DFT results

C3H9ClSi (space group #11), P = 8 GPa | TM | CBM effective mass: 1.12 m_e
akimotoite (MgSiO3) (space group R-3) | DFT-HSE06 | CBM effective mass: 0.40 m_e
Cs3HO4S (space group #215) | DFT-r2SCAN | CBM effective mass: 0.53 m_e
F6K2Zr (space group #189) | DFT-r2SCAN (remark: doubtful) | CBM effective mass: 2.67 m_e
BiF6NS2 (space group #65) | HSE06+D3 (remark: doubtful) | CBM effective mass: 1.22 m_e
Ac2BrILa4O8 (space group #139) | DFT-PBEsol | CBM effective mass: 0.45 m_e
B2PbS4 (space group #97) | TASK (remark: doubtful) | CBM effective mass: 0.80 m_e
SSeSnZn (space group #156), ε_biax = +3% in the (0001) plane | LAK (remark: doubtful) | CBM effective mass: 0.18 m_e
InGaO3 (space group Cmc21), +2% biaxial strain in the (010) plane | LAK | CBM effective mass: 0.25 m_e
NaGaSe2 (space group Ibam) | r2SCAN+D3(BJ) | CBM effective mass: 0.35 m_e
HfO4Si (space group #115) | DFT-r2SCAN | CBM effective mass: 0.37 m_e
C8H8N2O2 (space group C2/c), at 3 GPa | r2SCAN+D3(BJ) | CBM effective mass: 1.53 m_e
Hf2SnSSe5 (space group P3m1), +2% biaxial strain in the (0001) plane, other dimensions held | r2SCAN+rVV10 | CBM effective mass: 0.47 m_e
C4H5N3O5 (space group #2), P = 1 GPa | HSE06+D3(BJ) | CBM effective mass: 4.17 m_e
C26H10F4S4 (space group #14), P = 1.5 GPa | rev-vdW-DF2 | CBM effective mass: 3.74 m_e
Al5As4InP2 (space group #156), ε_[1-100] = +2%, uniaxial | DFT-PBEsol | CBM effective mass: 0.34 m_e
C6H14O5 (space group C2), at 3 GPa | DFT-r2SCAN | CBM effective mass: 3.13 m_e
BaCl3Rb (space group #148) | PBEsol+D3 | CBM effective mass: 0.44 m_e
alpha-cristobalite GeO2 (space group P41212), +0.8% biaxial strain in the (100) plane | DFT-r2SCAN | CBM effective mass: 0.45 m_e
C2H5N11O2 (space group #2), P = 1.5 GPa | rVV10 (remark: doubtful) | CBM effective mass: 8.93 m_e
tetragonal LaO4V | DFT-PBEsol | CBM effective mass: 1.18 m_e
CaO8Se2Tl2 (space group #166) | DFT-PBEsol | CBM effective mass: 0.64 m_e
Bi2O6SrTi (space group #146), P = 6 GPa | DFT-r2SCAN (remark: doubtful) | CBM effective mass: 1.54 m_e
AlCdCuSe3 (space group #8) | revTPSS | CBM effective mass: 0.09 m_e